DFT results

According to GGA-PBEsol, P21/c-phase Hf0.5Zr0.5O2 with 3.12% of the cation sites taken by Sc and 1.56% of the anion sites taken by F (cell and ions relaxed to zero stress, single Zr16Hf15ScO63F SQS cell) has a mean static permittivity (at fixed strain) of 19.2, a lowest principal static permittivity (at fixed strain) of 15.8, a middle principal static permittivity (at fixed strain) of 20.0 and a highest principal static permittivity (at fixed strain) of 21.8. According to HSE06, HfO2 with the monoclinic P21/c structure and dual cation substitution by Ba (6.25%) and Nb (12.5%) (cell and ions relaxed to zero stress, single Hf26Nb4Ba2O64 SQS cell) has a mean static permittivity (at fixed strain) of 21.2, a lowest principal static permittivity (at fixed strain) of 16.3, a middle principal static permittivity (at fixed strain) of 21.6 and a highest principal static permittivity (at fixed strain) of 25.6. According to GGA-PBEsol, BaZrO3 perovskite (2 Gd_Ba + 1 Ba vacancy per 8 f.u.) (putative ground state (lowest found), stress-free, Pmm2, pseudocubic a ≤ b ≤ c, single domain at 0 K, constant-strain (clamped) response) (remark: the same calculation in r2SCAN+rVV10 missed its lab check; the cell is polar, so this may be a frozen ferroelectric's response) has a mean static permittivity of 32.5, a static permittivity along a of 30.8, a static permittivity along b of 31.8 and a static permittivity along c of 35.0. According to LDA, P21/c-phase ZrO2 with 3.12% of the cation sites taken by Al and 1.56% of the anion sites taken by H (cell and ions relaxed to zero stress, single Zr31AlO63H SQS cell) has a mean static permittivity (at fixed strain) of 19.0, a lowest principal static permittivity (at fixed strain) of 15.6, a middle principal static permittivity (at fixed strain) of 19.9 and a highest principal static permittivity (at fixed strain) of 21.5.